hybrid DFT (HSE06) gives interstitial C near the interface of nitrided SiO2 on the polar faces of 4H-SiC (5.6 Å into the amorphous SiO2 from interface 2, the C face, (000-1), of 4H-SiC against nitrided SiO2, bonded to 2 O + 1 Si at charge +2, bonded to 1 O + 2 Si at charge -2) (remark: one site in one model; includes a wider rearrangement of the stack; its rebonding leaves an atom further out short of a bond; involves a charge that breaks a bond of the interface's own; the defect moves or rebonds away from this site; not converged with the cell's size; this method missed its lab check; includes rebonding) a vertical transition level for charge -2 to -1 above the VBM of 4H-SiC of 1.24 eV, an energy gained by relaxing the defect in charge state -1 from the geometry of charge state -2 of 1.62 eV and a ΔQ (-1/-2) of 19.7 amu^½ Å.